{"compound": "rhombohedral Cs2Rb2HgP2 (cesium rubidium mercury phosphide)", "space_group": "R-3m, No. 166", "method": "r2SCAN+rVV10", "shortest Hg–P distance [Å]": 2.39, "shortest Rb–P distance [Å]": 3.30, "shortest Cs–P distance [Å]": 3.65}